## pristine Cu(111), surface Cu atom (bonded to 9 Cu, and to Ti of the adsorbate; 0.1 Å above the adsorbate-free surface's top heavy atom) beside intact adsorbed Ti(NMe2)4, 0.67 nm⁻² coverage
r²SCAN+rVV10 results
Cu-Cu bond length (min): 2.47 Å
longest Cu–Cu bond: 2.58 Å
copper–titanium bond distance to the adsorbate: 3.09 Å